Simulation summary

monoclinic BiSe2 (bismuth diselenide) (space group C2/m), 2D form, 3 layers by TASK -> ionization energy 4.96 eV
orthorhombic Cu2 Hg1 S2 Se2 Sn1 (space group Fmm2), chlorine-on-selenium substitution, 12.5% Cl by PBEsol (remark: doubtful: the moment doesn't fit the electron count, so bands are partly filled on this k-mesh) -> total spin moment m_s of the cell 0.809 Bohr magnetons, highest spin magnetic moment among all atomic sites 0.090 Bohr magnetons
tetragonal Hf1 Pt1 Ru1 Si2 (1 0 0) surface (space group I-4m2), 5.9 Å film by HISS+SOC -> computed E_g 0.00 eV
monoclinic Pd2 Pt1 Sc4 Zn1 (space group C2/m) by HSE06 -> computed E_g 0.00 eV
orthorhombic copper germanium selenide, sulfur-on-selenium substitution (next to 3 Cu and 1 Ge), 1 in 15 by HSE06 (remark: doubtful: it includes the strain energy of another functional's geometry) -> substitution energy -0.18 eV
hexagonal InGaO3 (space group P6_3/mmc) by mBJ -> computed maximum bandgap in the neighbourhood of the Fermi energy 3.743 eV, computed ε(lowest unoccupied) − ε(highest occupied) 3.743 eV [experiment: InGaO3 (β-Ga2O3 type, C2/m): band gap = 3.3 eV (approximate)]
Zr2GaN (space group R3m) by TM (remark: doubtful: it includes the strain energy of another functional's geometry) -> formation energy from the elements -1.24 eV per atom
monoclinic Cs1 Hg1 Na1 Te2 (space group C2/m) by HSE06 -> unit-cell edge length a 7.208 Å, b lattice parameter 16.29 Å, unit-cell edge length c 7.036 Å
monoclinic Pt1 S6 Ta2 (space group C2/m), antimony-on-sulfur substitution (site 2 of 3), 1 in 18 by HSE06+D3(BJ) -> substitution energy 2.44 eV
CsCl-type LaTl (1 1 0) surface, 13.9 Å film by mBEEF -> density of electronic states g(E) within roughly 0.2 eV on either side of the Fermi level 0.907 states/eV per atom
orthorhombic Cs1 Ga1 Hg2 Te4 (0 0 1) surface (space group I222), 18.9 Å film by HSEsol -> ionization energy 5.81 eV
hexagonal La1 P1 Pd1 (space group P6_3/mmc) by r2SCAN+SOC -> computed E_g 0.00 eV